Calculated properties

[harmonic transition-state theory on RPBE//rev-vdW-DF2] the reaction Ru(C2H5)(CO)* → Ru(CO)* + C2H5* on Ru(0001): log10 of the forward rate constant in s⁻¹ at 200 °C = 5.8, log10 of the forward rate constant in s⁻¹ at 300 °C = 7.1, log10 of the forward rate constant in s⁻¹ at 400 °C = 8.0, log10 of the reverse rate constant in s⁻¹ at 300 °C, per site at unit coverages = 10.0
[harmonic transition-state theory on r2SCAN+rVV10//rev-vdW-DF2] the reaction Al(CH3)2* + MoCl4* → Al(CH3)2Cl* + MoCl3* on Mo(110) (remark: the same calculation in rev-vdW-DF2 missed its lab check on barriers; close to its periodic image, so may depend on the cell's size; only an estimate, as no saddle converged): log10(kf/s⁻¹) at 200 °C, per site at unit coverages = 5.2, log10(kf/s⁻¹) at 300 °C, per site at unit coverages = 6.5, log10(kf/s⁻¹) at 400 °C, per site at unit coverages = 7.4, log10 of the reverse rate constant in s⁻¹ at 300 °C, per site at unit coverages = 13.1